First-principles data

LaCp3 adsorbed on bare Cu(111), adsorbed without dissociation, 1.14/nm² by rev-vdW-DF2 (remark: the same calculation in r2SCAN+rVV10 missed its lab check; at best metastable, as a reacted form is lower in r2SCAN+rVV10) → energy of adsorption, negative when adsorption is favorable -0.94 eV
bare Si(100), with buckled dimers (p(2×2)), N atom (bonded to H and 2 Si, and to Si of the surface) of intact adsorbed SiMe3(NHSiMe3), coverage 0.85 per nm² by r2SCAN ΔSCF on r2SCAN+rVV10 geometries (remark: its lab check passed, but had no case like this; at best metastable, as a reacted form is lower) → N 1s XPS peak position on a binding-energy scale zeroed at the adsorbate-free surface's vacuum level and calibrated with one measured line 404.55 eV